Calculated properties

Crystal; Space group; System; Functional; Remark; Formation energy [eV]
monoclinic Ge5Ni5Pt3Si3; Cm; neutral nickel-on-germanium antisite (Ni(Ge)) (site 2 of 4), 32-atom simulation cell, with respect to the elemental phases; r2SCAN; -; 1.30
rhombohedral Au4CuMg2Sn; R-3m; neutral missing gold atom (v(Au)) (14-fold site), 32-atom simulation cell, with respect to the elemental phases; AM05; doubtful: it includes the strain energy of another functional's geometry; 0.84
orthorhombic Co9NbTaTi; Amm2; neutral missing cobalt atom (v(Co)) (next to 8 Co, 2 Nb and 2 Ti), 24-atom simulation cell, with respect to the elemental phases; MACE-MPA-0 (machine-learned potential); doubtful: the cells may differ in a second way, such as a distortion that only some of them made, so their differences needn't come from the stated change; 1.86
rhombohedral C4Nb3Zr; R-3m; neutral zirconium-on-niobium antisite (Zr(Nb)) (site 1 of 2), 32-atom simulation cell, with respect to the elemental phases; BEEF-vdW; -; -0.59
tetragonal La2MgNY; P4/mmm; neutral missing magnesium atom (v(Mg)), 30-atom simulation cell, with respect to the elemental phases; PBEsol; -; 1.90
trigonal AsB6P2Sb3; P3m1; neutral boron-on-antimony antisite (B(Sb)) (site 2 of 3), 48-atom simulation cell, with respect to the elemental phases; PET-OMat-S (machine-learned potential); -; 1.13
monoclinic GeI2SeSr4; P2/m; neutral missing germanium atom (v(Ge)), 32-atom simulation cell, with respect to the elemental phases; r2SCAN; -; 3.04
BeZnS2; Pna21; neutral Cu interstitial, 32-atom cell, from the pure elements; PBEsol; -; 3.36